[PET-OMat-S (machine-learned potential)] GaIn₂S₃Se (space group P3m1, trigonal), Cd substituting for In (6-fold site), on 1 of 8 sublattice sites (remark: doubtful: it includes the strain energy of another functional's geometry): energy of substitution = -0.69 eV